exchange reaction SnCl₂(g) + SiH₂Cl₂(g) → SnHCl(g) + SiHCl₃(g) by r2SCAN-D4//ωB97X-D3(BJ) (remark: not checked against measurements; the saddle lies below the separated products) => enthalpy of the singlet transition state relative to the separated reactants at 298 K 49.0 kJ mol⁻¹
gas-phase silyl group transfer between IrCl₃ and SiHCl₃ producing Ir(SiCl₃)Cl₂ and HCl by CCSD(T)//ωB97X-D3(BJ) (remark: not checked against measurements; strong spin-orbit coupling is left out; its basis overbinds saddles with such heavy atoms, so the barrier is probably too low) => activation enthalpy at 298 K relative to the separated reactants on the triplet surface -47.5 kJ mol⁻¹
gas-phase insertion Pt(CH3)3Cp + SiF2 → Pt(SiF2CH3)(CH3)2Cp by PBE0-D3(BJ)//ωB97X-D3(BJ) (remark: the same calculation in ωB97M-V missed its lab check on activation energies; spin-contaminated) => enthalpy of the singlet transition state relative to the separated reactants at 298 K 57.3 kJ mol⁻¹
gas-phase formation of AlClF₂ and HCl from AlCl₂F and HF by protonolysis by ωB97M-V//ωB97X-D3(BJ) (remark: this method missed its lab check on activation energies; the saddle lies below the separated products) => enthalpy of the singlet transition state relative to the separated reactants at 298 K -45.3 kJ mol⁻¹